{"compound": "amorphous oxide with a metal composition of In:Ga:Zn = 10:1:1", "system": "In atom (neighbours O at 2.09, 2.09, 2.16, 2.18 and 2.28 Å; nearest metal In at 3.36 Å; 2.5 Å from the defect) at an O vacancy (charge +2; the missing O was bonded to 3 In; nearest metals In at 2.3 Å, In at 2.3 Å, In at 2.5 Å, In at 3.1 Å and In at 3.2 Å)", "method": "r2SCAN meta-GGA", "remark": "such values missed their lab check, which had only other elements; a learned potential made the glass; the sign means little, as η is near 1", "nuclear quadrupole interaction constant C_Q(¹¹⁵In) [MHz]": 286, "asymmetry η_Q of the quadrupole coupling tensor": 0.91}
{"compound": "amorphous oxide with a metal composition of In:Ga:Zn = 2:1:1", "system": "In atom (bonded to 5 O; 3.00 Å from the defect) at interstitial H (charge -1; as a hydroxyl; nearest metals In at 2.5 Å, Zn at 2.6 Å, Ga at 2.6 Å, In at 2.6 Å and In at 3.0 Å)", "method": "LAK on r2SCAN geometries", "remark": "such values missed their lab check, which had only other elements; a learned potential made the glass; it may ionize in a larger cell; metals trap two of the electrons, and in HSE06 such forms are almost never as stable as charge +1; includes a lasting rearrangement of the glass", "nuclear quadrupole interaction constant C_Q(¹¹⁵In) [MHz]": -145}
{"compound": "amorphous In-Zn oxide (In:Zn = 1:1)", "system": "In atom (bonded to 5 O; to 6 O without the defect; 2.52 Å from the defect) at an O vacancy (charge +2; the missing O was bonded to 2 In and 2 Zn; nearest metals Zn at 2.1 Å, In at 2.3 Å, In at 2.5 Å, Zn at 3.0 Å and Zn at 3.1 Å)", "method": "r2SCAN meta-GGA", "remark": "such values missed their lab check, which had only other elements; a learned potential made the glass", "nuclear quadrupole interaction constant C_Q(¹¹⁵In) [MHz]": 250, "asymmetry η_Q of the quadrupole coupling tensor": 0.39}
{"compound": "amorphous oxide with a metal composition of In:Ga:Zn = 2:1:3", "system": "In atom (bonded to 6 O at 2.11 to 2.52 Å), defect-free quenched configuration #1", "method": "r2SCAN meta-GGA", "remark": "such values missed their lab check, which had only other elements; a learned potential made the glass; the sign means little, as η is near 1", "nuclear quadrupole interaction constant C_Q(¹¹⁵In) [MHz]": -184, "asymmetry η_Q of the quadrupole coupling tensor": 0.95}
{"compound": "reduced-density amorphous InGaZnO4 (ρ = 5.53 g cm⁻³)", "system": "In atom (bonded to 6 O at 2.14 to 2.33 Å), defect-free quenched configuration #8", "method": "HSE06 on r2SCAN geometries", "remark": "such values missed their lab check, which had only other elements; a learned potential made the glass", "nuclear quadrupole interaction constant C_Q(¹¹⁵In) [MHz]": 124}
{"compound": "amorphous In-Ga-Zn oxide (In:Ga:Zn = 1:1:2)", "system": "In atom (bonded to 6 O at 2.12 to 2.24 Å), defect-free, quenched sample 5", "method": "HSE06 on r2SCAN geometries", "remark": "such values missed their lab check, which had only other elements; a learned potential made the glass", "nuclear quadrupole interaction constant C_Q(¹¹⁵In) [MHz]": 155}
{"compound": "amorphous oxide with a metal composition of In:Ga:Zn = 5:1:3", "system": "In atom (bonded to 5 O; 3.50 Å from the defect) at an O vacancy (charge +2; the missing O was bonded to 2 In and 1 Zn; nearest metals Zn at 2.0 Å, In at 2.4 Å, In at 2.5 Å, In at 3.4 Å and In at 3.5 Å)", "method": "HSE06 on r2SCAN geometries", "remark": "such values missed their lab check, which had only other elements; a learned potential made the glass", "nuclear quadrupole interaction constant C_Q(¹¹⁵In) [MHz]": -319}
{"compound": "amorphous oxide with a metal composition of In:Ga:Zn = 2:1:2", "system": "In atom (bonded to 5 O; 3.79 Å from the defect) at interstitial H (charge +1; as a hydroxyl; nearest metals Zn at 2.4 Å, In at 2.5 Å, Ga at 2.5 Å, Ga at 2.5 Å and Zn at 2.6 Å)", "method": "HSE06 on r2SCAN geometries", "remark": "such values missed their lab check, which had only other elements; a learned potential made the glass", "nuclear quadrupole interaction constant C_Q(¹¹⁵In) [MHz]": 113}
{"compound": "amorphous In-Ga oxide (In:Ga = 1:1)", "system": "In atom (bonded to 6 O; 3.83 Å from the defect) at interstitial H (charge -1; as H on metal; nearest metals In at 1.8 Å, Ga at 2.1 Å, In at 2.3 Å, Ga at 3.3 Å and In at 3.4 Å)", "method": "LAK on r2SCAN geometries", "remark": "such values missed their lab check, which had only other elements; a learned potential made the glass; usually not the lowest form at this charge", "nuclear quadrupole interaction constant C_Q(¹¹⁵In) [MHz]": -261}
{"compound": "amorphous In-Ga-Zn oxide (In:Ga:Zn = 4:1:1)", "system": "In atom (bonded to 5 O at 2.04 to 2.16 Å), defect-free, quenched sample 1", "method": "HSE06 on r2SCAN geometries", "remark": "such values missed their lab check, which had only other elements; a learned potential made the glass", "nuclear quadrupole interaction constant C_Q(¹¹⁵In) [MHz]": 166}
{"compound": "amorphous oxide with a metal composition of In:Ga:Zn = 5:1:6", "system": "In atom (bonded to 5 O at 2.08 to 2.29 Å) (the higher in coupling of 2 such), defect-free quenched configuration #1", "method": "LAK on r2SCAN geometries", "remark": "such values missed their lab check, which had only other elements; a learned potential made the glass", "nuclear quadrupole interaction constant C_Q(¹¹⁵In) [MHz]": 329}
{"compound": "amorphous oxide with a metal composition of In:Ga:Zn = 3:1:2", "system": "In atom (bonded to 6 O at 2.15 to 2.29 Å), defect-free quenched configuration #3", "method": "HSE06 on r2SCAN geometries", "remark": "such values missed their lab check, which had only other elements; a learned potential made the glass", "nuclear quadrupole interaction constant C_Q(¹¹⁵In) [MHz]": -133}